According to r²SCAN+rVV10 on rescaled rev-vdW-DF2 geometries, a layer of N atoms adsorbed on the Ru(101̄0) surface (nitrogen coverage 10.1 nm⁻²) (remark: the same calculation in rev-vdW-DF2 missed its lab check on pure metals; metastable, as a structure with two adatoms bonded lies lower) has a mean adsorption energy per N atom (N taken from gaseous NH3 minus 3/2 H2, negative if exothermic) of 0.55 eV.